r2SCAN run on NaLi2MoO4 (space group P-42c) finished: total magnetic moment per atom = 0.12 μB per atom
PBEsol run on Co2Pt (space group #164), +2% biaxial strain in the (0001) plane, other dimensions held finished: mean in-plane stress σ_∥ (positive = tensile) = 10.86 GPa